kesterite Ag2ZnSnS4 by PET-MAD-S 1.6 (machine-learned potential) → volume 23.0 Å³ per atom
orthorhombic ZrTaSi2 (Pmc21, orthorhombic) by r²SCAN → electron-phonon coupling constant λ 0.459, electrons' mean free path at 300 K 5.800 nm
tetragonal AgCr2BiCl8 (I422, tetragonal) by PBEsol (remark: not the ground state) → formation energy -0.83 eV per atom
hexagonal Ta2VN3 (P63/mmc, hexagonal) by PBEsol → density of states within about 0.4 eV of the Fermi level 0.373 states/eV per atom, shear modulus (Hill average) 216.8 GPa, Young's modulus (Hill average) 537.7 GPa, elastic constant C11 543.7 GPa, elastic constant C12 254.5 GPa, elastic constant C13 178.2 GPa
trigonal Pb3Ge2Sn (P3m1, trigonal) by PBEsol → formation energy 0.29 eV per atom
Ca2Ti2SnSiO10 (C2) by r2SCAN+D3(BJ)-ATM (remark: doubtful: the cell and its end members may not have kept one structure) → energy of mixing from CaTiSiO5 and CaTiSnO5 in the C2/c structure 13.50 meV/atom
Ba2SrCaBi2Br2 (R3m) by PET-MAD-S 1.6 (machine-learned potential) → transverse speed of sound in a polycrystal 1.597 km/s, elastic Debye temperature 153.7 K
tetragonal CuZnAl4 (I41/amd, tetragonal) by PBEsol → phonon-limited resistivity at 300 K 6.9 μΩ cm